{"formula": "Mg_Ni at the (110) twin boundary of MnP-type NiSi", "case": "solute replacing Ni at 2.7 Å from the GB plane, coverage of 1 atom per 0.68 nm²", "xc": "r²SCAN", "remark": "not checked against measurements", "solute binding energy relative to a substitutional site in bulk NiSi, negative if bound [eV]": -0.36}